Computed values

| compound | symmetry | system | theory | substitution energy E_sub [eV] |
|---|---|---|---|---|
| stannite Cu2ZnSiTe4 | - | Nb atom occupying a Si lattice site, site fraction 1/4 | DFT (r2SCAN) | 0.21 |
| rhombohedral Hf3NbN4 | R-3m | Ta atom occupying a Nb lattice site, site fraction 1/4 | DFT (r2SCAN) | 0.23 |